First-principles data

| compound | symmetry | case | theory | remark | CBM effective mass [m_0] |
|---|---|---|---|---|---|
| C8H4N2S2 | P21/c | - | r2SCAN+D3(BJ) | doubtful | 6.23 |
| C24H56BiI9N4 | #2 | -1.5% uniaxial strain along [010] | r2SCAN+SOC | - | 3.12 |
| tetragonal perovskite lead(II) titanate | - | +0.75% shear strain between [110] and [001] | r2SCAN | doubtful | 0.99 |
| Sr3Ta2O8 | #166 | +2% uniaxial strain along [1-100] | r2SCAN | doubtful: the cells may differ in a second way, such as a distortion that only some of them made, so their differences needn't come from the stated change | 0.44 |
| C8H7BrS2 | #2 | - | rVV10 | - | 2.85 |
| C3H3IN2O3 | #11 | - | r2SCAN+D3(BJ) | doubtful | 5.95 |
| BaAu2SiSe4 | I222 | - | HSE06 | - | 0.27 |
| KNaCdSnS4 | #82 | - | HSE06 | - | 0.30 |